First-principles data

compound & symmetry & case & theory & remark & result \\
\hline
gas-phase reaction TaCl5(OH2) → TaCl5 + H2O & - & - & a collision-limit estimate on r²SCAN-D4//PBE0-D3(BJ) & not checked against measurements & upper-limit estimate of log10(k∞ / s⁻¹) at T = 200 °C 9.0; upper-limit estimate of log10(k∞ / s⁻¹) at T = 300 °C 10.2; upper-limit estimate of log10(k∞ / s⁻¹) at T = 400 °C 11.1 \\
Al-decorated bcc Mo Σ3(110) twist GB & - & 0.84 nm² per solute atom & r²SCAN & not checked against measurements & solute segregation energy at the fracture surface, lowest-energy site of both surfaces, relative to a substitutional site in bulk Mo (negative means attraction to the surface) -0.77 eV \\
F on O's site in amorphous Ga2O3 & - & at an O site originally bonded to Ga at 1.86 Å, Ga at 1.89 Å, Ga at 1.96 Å & HSE06 & a learned potential made the glass; not checked against measurements; one site in one model; includes a lasting rearrangement of the glass & transition level ε(+1/-1) measured down from the CBM -0.08 eV \\
dissociative electron ionisation of an isolated SeHI molecule into SeI⁺, atomic hydrogen and 2 outgoing electrons & - & - & ωB97M-V//ωB97X-D3(BJ) & not checked against measurements & thermochemical threshold at 0 K 11.77 eV \\
gas-phase FeBr(CO) fragmenting into Fe(CO) and atomic bromine & - & - & ωB97M-V//ωB97X-D3(BJ) & not checked against measurements; a ground state's spin is unsure & 0 K bond dissociation energy 4.36 eV \\
monoclinic P21/c HfO2 co-doped with La (6.25%) and Nb (6.25%) on the cation sublattice & - & polar-phase (001) in-plane lattice, ε∥ = +2%, this phase in its lowest-energy epitaxial orientation, single quasirandom Hf28La2Nb2O64 supercell & r²SCAN+rVV10 & not checked against measurements & average clamped static dielectric constant 19.9; out-of-plane static dielectric constant at constant strain, long and twofold axes lying in the film plane 23.2; mean electronic dielectric constant 4.67; smallest principal component of the clamped static dielectric tensor 16.0; middle principal static relative permittivity at fixed strain 19.9; maximum principal value of the clamped static dielectric tensor (constant strain) 23.9 \\
tetragonal (P42/nmc) Hf0.5Zr0.5O2 with Sn on 6.25% of the cation sites and uncompensated vacancies on 3.12% of the O sites & - & stress-free, one quasi-random Hf15Zr15Sn2O62 cell & r²SCAN+rVV10 & - & average Bader charge of Sn 1.44 e; average Bader charge of Hf 2.73 e; average Bader charge of Zr 2.69 e; average Bader charge of O -1.36 e \\
TiSi2 & Fddd & C54 structure, axes b < a < c, in biaxial tension in (100), equal strains in the plane, free along its normal & r²SCAN & past the first instability in r2SCAN & interatomic distance of the most elongated Ti-Si neighbor pair at 10% applied biaxial strain 2.782 Å; interatomic distance of the most elongated Ti-Si neighbor pair at 12% applied biaxial strain 2.830 Å; interatomic distance of the most elongated Ti-Si neighbor pair at 14% applied biaxial strain 2.876 Å; interatomic distance of the most elongated Ti-Si neighbor pair at 16% applied biaxial strain 2.919 Å \\